With WC, we obtain for O substituting for N (site 2 of 4) in TiMoN2 [P3m1] (25% O) (remark: doubtful: the average over energy may be far from the value at the Fermi level itself, and can even change the other way) a DOS within ~0.4 eV of E_F of 0.512 states/eV per atom. Calculations on Ga substituting for Cd (site 4 of 4) in MgCd4Se3Te2 [Cm] (1 in 12) with PET-MAD-S 1.6+D3(BJ) (machine-learned potential) yield a substitutional energy of 0.66 eV. Calculations on the (010) surface of GeSiO4 [Pc] (5.1 Å film) with DFT-PBEsol yield an ionisation energy of 8.28 eV. Calculations on the (10-10) surface of wurtzite InSb [P63mc] (15.9 Å film) with DFT-PBE (remark: doubtful: it includes the strain energy of another functional's geometry) yield a surface energy of 0.31 J/m^2. Calculations on rhombohedral CdInAlO4 [No. 160] with PBE0 yield a calculated maximum bandgap in the neighbourhood of the Fermi energy of 3.092 eV and a calculated energy gap between occupied and unoccupied states of 3.092 eV. Calculations on Al2In2PAs2Sb [Cmmm] with DFT-PBEsol yield an average volume per atom of 21.1 Å³/atom. Calculations on monoclinic ordered Hf0.25Zr0.75SiC2 [No. 8] with PET-MAD-S 1.6 (machine-learned potential) yield a compression modulus of 167 GPa. Calculations on an antimony atom occupying a sulfur lattice site (site 3 of 4) in monoclinic ZrSn3S8 [No. 12] (12.5% Sb) with r2SCAN+D3(BJ) (remark: doubtful) yield a cell spin magnetic moment of 0.286 μ_B and a maximum atom-resolved spin moment of 0.047 μ_B. Calculations on orthorhombic Hf3C2N(001) [No. 71] (19.4 Å film) with DFT-PBEsol yield a work function Φ of 3.79 eV. Calculations on delafossite PdCoO2(11-20) [No. 166] (7.0 Å film) with DFT-r2SCAN (remark: doubtful: it includes the strain energy of another functional's geometry) yield a surface energy of 1.87 J/m^2. Calculations on orthorhombic GaAl2(001) [No. 71] (17.4 Å film) with DFT-PBE yield a surface energy of 0.92 J/m^2. Calculations on rhombohedral AlBAsSb(11-20) [No. 160] (5.8 Å film) with DFT-PBE yield a surface energy of 0.06 J/m^2. Calculations on a neutral S-on-Ga antisite (site 3 of 4) in Ga4TeSe2S [P3m1] (32-atom cell, from the pure elements) with PBEsol+D3(BJ) (remark: doubtful: it includes the strain energy of another functional's geometry) yield a defect formation energy of 1.82 eV. With DFT-PBEsol, we obtain for rhombohedral ordered PtP1.75Sb0.25 [No. 146] an a-axis lattice constant of 8.286 Å and a c-axis length of 9.850 Å. Calculations on orthorhombic MnFe3 [No. 65] with DFT-PBEsol yield a calculated energy gap of 0.00 eV. Calculations on monoclinic ordered Na0.5Li0.5NbO3 [No. 15] with DFT-PBEsol (remark: doubtful) yield a m_e* of 3.98 m_0.